{"compound": "orthorhombic Co3Ni4 intermetallic", "space_group": "Immm, no. 71", "method": "DFT-r2SCAN", "shear modulus [GPa]": 96, "E [GPa]": 252}